Computed values

ZnRh2O4 spinel by r²SCAN => maximum phonon frequency 628 1/cm, highest longitudinal-optic mode frequency at the Brillouin zone centre 626 1/cm, phonon band centre 385 1/cm, Debye temperature θD from the average phonon frequency 739 K, largest gap in the vibrational density of states (VDOS) 55 1/cm, zero-point vibrational energy 71.6 meV per atom